Within r2SCAN+D3(BJ), V_Ca× in orthorhombic BaCaZnSe3 in No. 63 (supercell size: 36 atoms) (remark: doubtful: the moment doesn't fit the electron count, so bands are partly filled on this k-mesh) is found to have a net spin magnetic moment per cell of 1.778 μ_B and a largest single-site spin moment (m_max) of 0.185 μ_B.
Mo_Ir in rhombohedral Ca4IrO6 in No. 167 (site fraction 1/4) was studied in r2SCAN, where its net spin magnetic moment per cell equals 1 μ_B and its largest single-site spin moment (m_max) equals 0.322 μ_B.
Within PBEsol, V_F× (site 2 of 3) in orthorhombic CsY2F7 in No. 65 (supercell size: 40 atoms) is found to have a net spin magnetic moment per cell of 1 μ_B and a largest single-site spin moment (m_max) of 0.053 μ_B.
Within r2SCAN, Hg_In (site 1 of 2) in monoclinic Y3Sc3In2N8 in No. 6 (site fraction 1/4) is found to have a net spin magnetic moment per cell of 0.954 μ_B and a largest single-site spin moment (m_max) of 0.147 μ_B.
Within r2SCAN, Pb_Al (site 1 of 2) in trigonal In4Al2P3As3 in No. 156 (site fraction 1/8) (remark: doubtful: the moment doesn't fit the electron count, so bands are partly filled on this k-mesh) is found to have a net spin magnetic moment per cell of 0.679 μ_B and a largest single-site spin moment (m_max) of 0.079 μ_B.
S_O (site 3 of 3) in huntite-type LaFe3B4O12 (8.33% S-doped) was studied in PBEsol+SOC (remark: not the ground state), where its net spin magnetic moment per cell equals 14.98 μ_B, its largest single-site spin moment (m_max) equals 4.037 μ_B and its largest orbital moment magnitude on any atom equals 0.024 μ_B.
Within r2SCAN+D4, Te substituting for P (site 2 of 2) in KNaMg2P2 in P4mm (1 in 8) (remark: doubtful: the moment doesn't fit the electron count, so bands are partly filled on this k-mesh) is found to have a net spin magnetic moment per cell of 0.852 μ_B and a largest single-site spin moment (m_max) of 0.061 μ_B.
P substituting for S in AgBiSF2 in Cmcm (1 in 6) was studied in LDA, where its net spin magnetic moment per cell equals 1 μ_B and its largest single-site spin moment (m_max) equals 0.499 μ_B.
Within HISS, Bi_Rh in orthorhombic BaSr2RhO5 in No. 71 (site fraction 1/4) is found to have a net spin magnetic moment per cell of 2 μ_B and a largest single-site spin moment (m_max) of 0.716 μ_B.
Mn substituting for Zn in orthorhombic ZnSiN2 in Pna21 (1 in 8) was studied in r2SCAN+rVV10, where its net spin magnetic moment per cell equals 5 μ_B and its largest single-site spin moment (m_max) equals 3.936 μ_B.
Within HSE06, a neutral Cd vacancy (site 2 of 5) in Cd5ZnS3Se3 in Cm (24-atom cell) (remark: doubtful) is found to have a net spin magnetic moment per cell of 2 μ_B.
H_i× in orthorhombic TiMnO4 in No. 66 (supercell size: 36 atoms) was studied in r2SCAN, where its net spin magnetic moment per cell equals 19 μ_B and its largest single-site spin moment (m_max) equals 2.971 μ_B.